Crystal; Case; Theory; Remark; Result
isolated neutral Fe–Pt diatomic system; lowest electronic state found, relative to the separate atoms; scalar-relativistic r2SCAN; "not checked against measurements; lacks spin-orbit coupling, which matters here"; "pair potential V(r) at r = 1.6 Å 4.265 eV; pair potential V(r) at r = 1.8 Å -1.336 eV; pair potential V(r) at r = 2 Å -3.271 eV"
an isolated pair of neutral Y and Mo atoms; lowest electronic state found, relative to the separate atoms; scalar-relativistic Hartree-Fock; not checked against measurements; pair potential V(r) at r = 2.2 Å 2.368 eV
isolated neutral Na–Ca diatomic system; lowest electronic state found, relative to the separate atoms; scalar-relativistic CCSD(T); not checked against measurements; "pair potential V(r) at r = 2.6 Å 0.773 eV; pair potential V(r) at r = 2.8 Å 0.368 eV; pair potential V(r) at r = 3 Å 0.109 eV; pair potential V(r) at r = 3.25 Å -0.067 eV"
isolated neutral Be–As diatomic system; lowest electronic state found, relative to the separate atoms; scalar-relativistic CCSD(T); not checked against measurements; "pair potential V(r) at r = 1.4 Å 5.397 eV; pair potential V(r) at r = 1.5 Å 2.899 eV; pair potential V(r) at r = 1.6 Å 1.255 eV; pair potential V(r) at r = 1.8 Å -0.291 eV; pair potential V(r) at r = 2 Å -0.747 eV"
isolated neutral Be–Cl diatomic system; lowest electronic state found, relative to the separate atoms; scalar-relativistic LDA; not checked against measurements; "pair potential V(r) at r = 0.3 Å 765.6 eV; pair potential V(r) at r = 0.35 Å 537.4 eV; pair potential V(r) at r = 0.4 Å 384.9 eV; pair potential V(r) at r = 0.45 Å 281.6 eV; pair potential V(r) at r = 0.5 Å 210.7 eV; pair potential V(r) at r = 0.6 Å 126.8 eV"
isolated neutral Hf–Bi diatomic system; lowest electronic state found, relative to the separate atoms; scalar-relativistic r2SCAN; "not checked against measurements; lacks spin-orbit coupling, which matters here"; "pair potential V(r) at r = 1.2 Å 147.5 eV; pair potential V(r) at r = 1.3 Å 98.13 eV; pair potential V(r) at r = 1.4 Å 65.69 eV; pair potential V(r) at r = 1.5 Å 44.01 eV; pair potential V(r) at r = 1.6 Å 29.25 eV; pair potential V(r) at r = 1.8 Å 12.11 eV"
isolated neutral H–Cu diatomic system; lowest electronic state found, relative to the separate atoms; scalar-relativistic MP2; not checked against measurements; "pair potential V(r) at r = 0.05 Å 5743.0 eV; pair potential V(r) at r = 0.07 Å 3617.0 eV; pair potential V(r) at r = 0.1 Å 2130.8 eV; pair potential V(r) at r = 0.125 Å 1497.0 eV; pair potential V(r) at r = 0.15 Å 1102.5 eV; pair potential V(r) at r = 0.2 Å 645.6 eV"
an isolated pair of neutral Cu and I atoms; lowest electronic state found, relative to the separate atoms; scalar-relativistic ωB97M-V; not checked against measurements; "pair potential V(r) at r = 0.7 Å 719.4 eV; pair potential V(r) at r = 0.8 Å 437.0 eV; pair potential V(r) at r = 0.9 Å 263.9 eV; pair potential V(r) at r = 1 Å 159.9 eV; pair potential V(r) at r = 1.1 Å 98.27 eV; pair potential V(r) at r = 1.2 Å 61.13 eV"
an isolated pair of neutral Sr and Re atoms; lowest electronic state found, relative to the separate atoms; scalar-relativistic CCSD(T); not checked against measurements; "pair potential V(r) at r = 0.6 Å 1742.9 eV; pair potential V(r) at r = 0.7 Å 994.9 eV; pair potential V(r) at r = 0.8 Å 598.8 eV; pair potential V(r) at r = 0.9 Å 368.2 eV; pair potential V(r) at r = 1 Å 229.5 eV"
isolated neutral Co–Zn diatomic system; lowest electronic state found, relative to the separate atoms; scalar-relativistic LDA; not checked against measurements; "pair potential V(r) at r = 0.6 Å 661.5 eV; pair potential V(r) at r = 0.7 Å 386.8 eV; pair potential V(r) at r = 0.8 Å 234.6 eV; pair potential V(r) at r = 0.9 Å 141.5 eV; pair potential V(r) at r = 1 Å 85.35 eV; pair potential V(r) at r = 1.1 Å 51.99 eV"
an isolated pair of neutral Si and Cu atoms; lowest electronic state found, relative to the separate atoms; scalar-relativistic Hartree-Fock; not checked against measurements; "pair potential V(r) at r = 1.8 Å 1.073 eV; pair potential V(r) at r = 2 Å -0.083 eV"
an isolated pair of neutral Sc and Ag atoms; lowest electronic state found, relative to the separate atoms; scalar-relativistic LDA; not checked against measurements; "pair potential V(r) at r = 1.2 Å 49.76 eV; pair potential V(r) at r = 1.3 Å 31.64 eV; pair potential V(r) at r = 1.4 Å 19.90 eV; pair potential V(r) at r = 1.5 Å 12.28 eV; pair potential V(r) at r = 1.6 Å 7.279 eV; pair potential V(r) at r = 1.8 Å 1.863 eV"
an isolated pair of neutral Cu and Pd atoms; lowest electronic state found, relative to the separate atoms; scalar-relativistic r2SCAN; not checked against measurements; "pair potential V(r) at r = 1.3 Å 31.79 eV; pair potential V(r) at r = 1.4 Å 19.01 eV; pair potential V(r) at r = 1.5 Å 10.87 eV; pair potential V(r) at r = 1.6 Å 5.727 eV; pair potential V(r) at r = 1.8 Å 0.491 eV; pair potential V(r) at r = 2 Å -1.409 eV"
an isolated pair of neutral Ga and Rb atoms; lowest electronic state found, relative to the separate atoms; scalar-relativistic PBE0; not checked against measurements; "pair potential V(r) at r = 0.6 Å 1043.6 eV; pair potential V(r) at r = 0.7 Å 578.3 eV; pair potential V(r) at r = 0.8 Å 336.8 eV; pair potential V(r) at r = 0.9 Å 208.3 eV; pair potential V(r) at r = 1 Å 135.0 eV; pair potential V(r) at r = 1.1 Å 90.08 eV"
isolated neutral K–As diatomic system; lowest electronic state found, relative to the separate atoms; scalar-relativistic LDA; not checked against measurements; "pair potential V(r) at r = 0.2 Å 11500.0 eV; pair potential V(r) at r = 0.25 Å 7017.9 eV; pair potential V(r) at r = 0.3 Å 4544.3 eV; pair potential V(r) at r = 0.35 Å 3110.6 eV; pair potential V(r) at r = 0.4 Å 2231.7 eV; pair potential V(r) at r = 0.45 Å 1632.8 eV"
an isolated pair of neutral Sn and Pb atoms; lowest electronic state found, relative to the separate atoms; scalar-relativistic CCSD(T); "not checked against measurements; lacks spin-orbit coupling, which matters here"; "pair potential V(r) at r = 2 Å 3.016 eV; pair potential V(r) at r = 2.2 Å 0.092 eV; pair potential V(r) at r = 2.4 Å -1.438 eV"